Calculated properties

the study of a defect (r2SCAN, against HSE06's band edges, with one trapped carrier's self-interaction removed) gives a Ca dopant on a La site in SrLa₂O₄ (space group Pnma) a dopant formation energy ΔE_f at E_F = E_VBM + E_g/2 of -0.29 eV.

the study of a defect (r2SCAN, against HSE06's band edges, with one trapped carrier's self-interaction removed) gives a Na dopant on a Cd site in PbCd₃Si₂O₉ (space group P2₁/c) a dopant formation energy ΔE_f at E_F = E_VBM + E_g/2 of 0.85 eV.

the study of a defect (r2SCAN+rVV10, against HSE06's band edges) predicts that Na on Cd's site in Cd2ZnTe3 (space group Cc) has a dopant formation energy ΔE_f at E_F = E_VBM + E_g/2 of 0.48 eV.

the study of a defect (r2SCAN, against HSE06's band edges, with one trapped carrier's self-interaction removed) predicts that a K dopant on a Ba site in Ba₃Te₂O₉ (space group R-3c) has a dopant formation energy ΔE_f at E_F = E_VBM + E_g/2 of 0.77 eV.

the study of a defect (r2SCAN, against HSE06's band edges, with one trapped carrier's self-interaction removed) predicts that a Zn dopant on a Ga site in KNaGa₂O₄ (space group P222₁) has a dopant formation energy ΔE_f at E_F = E_VBM + E_g/2 of 0.45 eV.

the study of a defect (r2SCAN, against HSE06's band edges, with one trapped carrier's self-interaction removed) predicts that Sb on Te's site in Cs2CuNbOTe3 (space group P21/c) has a dopant formation energy ΔE_f at E_F = E_VBM + E_g/2 of 1.34 eV.

the study of a defect (r2SCAN, against HSE06's band edges) gives a Ge dopant on an As site in BiAsO₃ (space group Pna2₁) a dopant formation energy ΔE_f at E_F = E_VBM + E_g/2 of 1.78 eV.

the study of a defect (r2SCAN+rVV10, against HSE06's band edges, with one trapped carrier's self-interaction removed) gives a Ga dopant on a Ge site in HgZn₂Ge₃I₁₂ (space group Pm) a dopant formation energy ΔE_f at E_F = E_VBM + E_g/2 of 0.78 eV.

the study of a defect (r2SCAN+rVV10, against HSE06's band edges) predicts that a Cs dopant on a Ba site in Ba₂MgH₆ (space group P-3m1) has a dopant formation energy ΔE_f at E_F = E_VBM + E_g/2 of 1.57 eV.